Compound & Space group & System & Method & Remark & Result \\
\hline
transition state of the gas-phase protolysis Pt(CH2CHCH2)2 + CH3C(O)OH → Pt(CH2CHCH2)(CH3C(O)O) + CH3CHCH2 & - & singlet-state reaction & ωB97X-D3(BJ) & - & H-C distance (forming bond) 1.47 Å; H-C Mayer bond order (forming bond) 0.47 \\
reaction MoHCp(CO)3* → MoCp(CO)3* + H* on Mo(110) precovered with 1.7 (Cp) per nm² & - & lateral cell area: 1.75 nm² & rev-vdW-DF2 & this method missed its lab check on clean surfaces' barriers; an adsorbed state may be short-lived; it may split as it lands & activation barrier from the adsorbed reactant 0.00 eV \\
SiH₃Cl(a) → SiH₃(a) + Cl(a) on Si-terminated t-WSi₂(112) predosed to a coverage of 16.9 F atoms/nm² & - & lateral cell area: 1.24 nm² & harmonic transition-state theory on rev-vdW-DF2 & this method missed its lab check on clean surfaces' barriers; the surface itself rearranges; the layer has a lower arrangement that the search missed; the layer rearranges into a higher form than its reference, and a lower one may exist; may include a further rebuilding of the surface & log10 of the forward rate constant in s⁻¹ (200 °C) -32.9; log10 of the forward rate constant in s⁻¹ (300 °C) -25.2; log10 of the forward rate constant in s⁻¹ (400 °C) -19.8 \\
(111)-oriented aluminum with 4.8 × 10¹⁴ hydrogen atoms/cm² added to its bare surface & - & recoil ejection of AlH from the surface, AlH kicked as a whole normal to and out of the surface, 3 Al-Al and 2 Al-H bonds to the surface, Al lying 1.49 Å below the top atom, 0.83 nm² lateral cell, 0 K & RPBE on r2SCAN geometries & the same calculation in r2SCAN missed its lab check on differences between elements' cohesive energies & frozen-atom removal energy (to take neutral AlH far away with every atom frozen) 3.21 eV \\
HfO₂ in the tetragonal P42/nmc structure with 1.56% N and 1.56% H on the anion sublattice & - & no external stress, supercell composition Hf₃₂O₆₂NH & HSE06 on r2SCAN+rVV10 geometries & the same calculation in r2SCAN+rVV10 missed its lab check & energy relative to the polar Pca21 phase 74.7 meV per formula unit \\
surface reaction cyclo[C(CO)CHCHCHCH](ads) → cyclo[C(CO)CCHCHCH](ads) + H(ads) on Pt(111) & - & - & harmonic transition-state theory on RPBE//rev-vdW-DF2 & - & log10 of the forward rate constant in s⁻¹ (200 °C) 1.7; log10 of the forward rate constant in s⁻¹ (300 °C) 3.8; log10 of the forward rate constant in s⁻¹ (400 °C) 5.4; log10 of the backward rate constant in s⁻¹ (300 °C, per site at unit coverages) 6.5; log10 of the reaction probability per collision from the gas (300 °C) -3.4 \\
vacancy-compensated Lu-doped Pca2₁ ZrO₂, Lu on 6.25% of cation sites and vacancies on 1.56% of O sites & - & (001) film with εxx = εyy = 0% in the film plane, one Zr₃₀Lu₂O₆₃ SQS supercell, all polar units switched together via the tetragonal phase & HSE06 on r2SCAN+rVV10 geometries & - & computed band gap (at the transition state) 5.3 eV \\
AlAs & - & nickel on the aluminum site, most stable geometry for each charge state & hybrid DFT (HSE06) & not checked against measurements & relaxation volume (charge -1, Fermi level at the valence band top) -1.9 Å³; relaxation volume (charge -1, Fermi level at the conduction band bottom) 1.5 Å³; slope of the formation energy with tensile biaxial strain in the (001) plane (charge -1, Fermi level at the valence band top) 9 meV/%; slope of the formation energy with tensile strain under uniaxial stress along [110] (charge -1, Fermi level at the valence band top, minimum over orientations) -8 meV/%; slope of the formation energy with tensile strain under uniaxial stress along [110] (charge -1, Fermi level at the valence band top, maximum over orientations) 17 meV/% \\
SiHI2 adsorbed on Si-terminated tetragonal MoSi2(112) precovered with 3.6 (Cp) per nm² & - & 1.65 nm² cell & optB88-vdW//rev-vdW-DF2 & the same calculation in rev-vdW-DF2 missed its lab check on clean surfaces; the layer rearranges into a higher form than its reference, and a lower one may exist; an adsorbed state may be short-lived; the search may have missed a lower arrangement of the layer; the clean surface's cell may differ in width & change in adsorption energy from the clean surface (positive if weaker) 1.24 eV \\
amorphous In-Zn oxide (In:Zn = 2:1) & - & O atom (bonded to 2 In and 1 Zn at 1.86 to 2.10 Å), defect-free, quenched sample 6 & LAK on r2SCAN geometries & such values missed their lab check; a learned potential made the glass & quadrupole coupling C_Q of ¹⁷O 4.09 MHz \\
HfSiO₄ & I4₁/amd, no. 141 & vanadium on the hafnium site, total spin moment of 2 μB in the -1 charge state and 3 μB in the -2 charge state & HISS & such values missed their lab check & vertical emission energy if radiative (electron capture at charge -1) 1.18 eV; vertical photoionization energy (electron release from charge -2) 3.82 eV; vertical emission energy if radiative (hole capture at charge -2) 4.39 eV; vertical photoionization energy (hole release from charge -1) 7.03 eV \\
otherwise clean GaN(10-10) & - & reaction NH3(g) + CH3* → NH2* + CH4(g) (exchange with a surface group; the molecule's H atom bonds to the surface group's C atom, and the rest of the molecule stays on the surface) at a surface Sc atom next to N, a neighbouring N bears H, 1.32 nm² cell & ωB97M-V//r2SCAN+rVV10 & not checked against measurements & activation barrier (from the adsorbed state) 0.66 eV; transition-state energy (relative to the separated reactants) -1.06 eV; reverse barrier (from the adsorbed products) 1.27 eV \\